First-principles data

Within DFT-HSE06, RbAuO (I4/mmm) is found to have a C44 of 7.46 GPa, a Hill-averaged Poisson ratio of 0.311, a longitudinal sound velocity vl (polycrystalline) of 2.552 km s⁻¹, a polycrystalline transverse sound velocity of 1.337 km s⁻¹ and a Debye temperature derived from elastic moduli of 152.9 K.

CsRbNp2Cu2S6 (Amm2) was studied in MACE-MPA-0 (machine-learned potential), where its E_f equals -1.2 eV per atom.